Task: estimate the PBEsol result for CoMn2Ni (space group Pmmm) (remark: not the ground state).
Answer: mean density of states in a window of roughly ±0.2 eV centred on EF 1.367 states/eV per atom, spin polarization ratio near the Fermi energy 38.49 % and largest local spin magnetic moment μ_spin 1.064 Bohr magnetons

Task: estimate the PBE result for Al3N4Sc (space group Cm) ((100)-plane biaxial strain: +2%).
Answer: hole effective mass (harmonic mean over directions) 2.470 m_0, E(ε) − E(0) 8.518 meV atom⁻¹ and direction-averaged in-plane stress σip (positive for tension) 5.798 GPa

Task: estimate the PBEsol result for Fe3PtB2 (space group Fmm2) (on the lattice of Fe3NiB2).
Answer: net magnetic moment μ 0.89 μB per atom

Q: What does PBEsol give for HgSe4Zn3 (space group Pm) ((010)-plane biaxial strain: -1%)?
A: The longest Se bond length in the first coordination shell is 2.618 angstrom and the perpendicular strain ε⊥ along the (010) normal is 0.982 %.

Q: What does HSE06 give for O6RuSr2Ti (space group I4/m) ((001)-plane biaxial strain: +1.6%)?
A: The largest local spin magnetic moment μ_spin is 1.513 Bohr magnetons.

Q: What does PET-MAD-S 1.6 (machine-learned potential) give for As2In4NP (space group P-42m)?
A: The single-crystal elastic constant C44 is 37.43 GPa.

Q: What does PBEsol give for Ba2Se3Sn2Te3 (space group P-6m2)?
A: The formation enthalpy is -0.79 eV per atom.

Task: estimate the PBE result for Co3NiSi8 (space group Cmmm).
Answer: mean density of states in a window of roughly ±0.4 eV centred on EF 0.275 states/eV per atom

Q: What does PBEsol give for pyrochlore cadmium pyrotantalate (remark: doubtful)?
A: The hole effective mass (harmonic mean over directions) is 1.647 m_0.

Q: What does PBEsol give for Ba2O9SrTi3 (space group Cmmm) (uniaxial [100] strain of +0.8%) (remark: doubtful: the result may have an error that comes from the set-up or the analysis)?
A: The average electron effective mass is 0.57 m_0.

Task: estimate the LAK result for SnPb2CGe2 (space group I-4m2).
Answer: atomic volume 28.3 Å^3/atom

Q: What does PBE give for OsGe (space group P213) (+1.6% biaxial strain in the (111) plane)?
A: The E(ε) − E(0) is 9.118 meV atom⁻¹ and the direction-averaged in-plane stress σip (positive for tension) is 5.861 GPa.

Task: estimate the PBE result for CrMoO6 (space group Cmmm).
Answer: atomic volume 14.1 Å^3/atom

Q: What does PBEsol give for ScRe2SiC (space group Cmcm) (on the lattice of YRe2SiC)?
A: The mean nearest-neighbour distance is 2.191 angstrom and the mean distance d_avg of the 4 nearest atoms from the Sc site is 2.703 angstrom.

Q: What does PBEsol give for CdO (space group Fm-3m)?
A: The Hill shear modulus is 47.47 GPa, the Young's modulus E in the Hill approximation is 128.6 GPa, the transverse wave speed cT in a polycrystalline solid is 2.409 km s⁻¹ and the ΘD (elastic) is 342.9 K.
In experiments on it, the Debye temperature is 255 K (NaCl structure, diffraction, neutral-atom scattering factors, X-ray Debye-Waller factors).

Q: What does PBE give for PbCdSeTe (space group R3m) (at 2 GPa)?
A: The lowest ω_opt(Γ) (< 0 if imaginary) is 60.51 cm-1.